When HfCp(NMe2)3 adsorbed on bare α-MoO3(010) (intact molecule, surface coverage 0.77 nm^-2) is calculated with HSE06-D3//r2SCAN+rVV10 (remark: not checked against measurements; the program warned about an electronic state; the gap nearly closes, so it's sensitive to the cell and method), the adsorption energy (negative if bound) is -1.00 eV. When ZnEt2 adsorbed on 4H-SiC(0001), with one OH on each top Si atom (intact molecule, surface coverage 0.56 nm^-2) is calculated with r2SCAN+rVV10 (remark: not checked against measurements; an idealized termination), the adsorption energy (negative if bound) is -0.51 eV. When Si(nPr)(OMe)3 adsorbed on Ru(0001), with a full layer of H in fcc hollows (intact molecule, surface coverage 0.63 nm^-2) is calculated with r2SCAN+rVV10 (remark: not checked against measurements), the adsorption energy (negative if bound) is -0.84 eV. When CoCp(CO)2 adsorbed on hydroxylated α-Al2O3(0001), with 15.3 bridging OH per nm² (coverage 0.73 per nm², intact) is calculated with RPBE-D3//r2SCAN+rVV10 (remark: not checked against measurements), the adsorption energy (negative if bound) is -0.85 eV. We ran r2SCAN+rVV10 on AsH3 adsorbed on Ge(100)-(2×1), with one Cl on each dimer atom (coverage 0.78 per nm², intact) (remark: not checked against measurements) and found that its adsorption energy (negative if bound) is -0.16 eV. We ran r2SCAN+rVV10 on Hf(NEtMe)4 adsorbed on β-Si3N4(0001) with 6.0 F and 6.0 NH per nm² (intact molecule, surface coverage 0.67 nm^-2) (remark: not checked against measurements) and found that its adsorption energy (negative if bound) is -0.77 eV. When Hf(NMe2)4 adsorbed on bare GaAs(110) (intact molecule, surface coverage 0.74 nm^-2) is calculated with rev-vdW-DF2//r2SCAN+rVV10 (remark: the same calculation in r2SCAN+rVV10 missed its lab check), the adsorption energy (negative if bound) is -1.46 eV. We ran rev-vdW-DF2//r2SCAN+rVV10 on HfI4 on an amorphous Si2N2O substrate functionalized with NH2 (1.7/nm²), OH (3.4/nm²) and NH (3.4/nm²) (intact molecule, surface coverage 0.85 nm^-2) (remark: not checked against measurements; one small patch, and a learned potential made the glass; the surface is metastable, as it has a lower form; a bond of the surface opens) and found that its adsorption energy (negative if bound) is -1.40 eV. We ran RPBE-D3//r2SCAN+rVV10 on NH on clean anatase TiO2(101) (intact molecule, surface coverage 0.86 nm^-2) (remark: not checked against measurements; a bond of the surface opens) and found that its adsorption energy (negative if bound) is -1.85 eV. When 2-butyne adsorbed on α-cristobalite SiO2(101) with 4.9 single silanols per nm² (intact molecule, surface coverage 0.61 nm^-2) is calculated with ωB97M-V//r2SCAN+rVV10 (remark: the same calculation in r2SCAN+rVV10 missed its lab check), the adsorption energy (negative if bound) is -0.57 eV. We ran r2SCAN+rVV10 on CH3COOH/MgO(100) (clean surface) (intact molecule, surface coverage 0.71 nm^-2) (remark: at best metastable, as a reacted form is lower in r2SCAN+rVV10) and found that its adsorption energy (negative if bound) is -0.62 eV. We ran rev-vdW-DF2//r2SCAN+rVV10 on adsorption system of SOCl2 on hydroxylated HfO2(-111) (monoclinic phase), 2.3 terminal and 2.3 bridging OH nm^-2 (intact molecule, surface coverage 0.76 nm^-2) (remark: not checked against measurements; partly dissociated, with a bond stretched by over 18%; at best metastable, as a reacted form is lower in r2SCAN+rVV10) and found that its adsorption energy (negative if bound) is -1.12 eV. We ran RPBE//rev-vdW-DF2 on Mo(C6H6)2 adsorbed on the Mo (111) facet (remark: the same calculation in rev-vdW-DF2 missed its lab check) and found that its adsorption energy E_ads (negative = bound) is 0.27 eV and its formation energy (reference species: Mo(s), CH4(g), H2(g)) is 16.12 eV. When Si-terminated PtSi(011) slab (axes b < a < c) carrying adsorbed SiO is calculated with RPBE//rev-vdW-DF2 (remark: the same calculation in rev-vdW-DF2 missed its lab check), the adsorption energy E_ads (negative = bound) is -2.00 eV and the E_form (ref. H2O(g), SiH4(g), H2(g)) is -0.64 eV. When CH4 on free-standing single-layer h-BN (intact molecule, surface coverage 0.74 nm^-2) is calculated with RPBE-D3//r2SCAN+rVV10 (remark: not checked against measurements), the adsorption energy (negative if bound) is -0.13 eV. When EtSH adsorbed on bare cubic TaN(100), distorted (coverage 0.65 per nm², intact) is calculated with vdW-DF2 (remark: the same calculation in r2SCAN+rVV10 missed its lab check; the thin slab distorts; the surface is metastable, as it has a lower form), the adsorption energy (negative if bound) is -0.87 eV.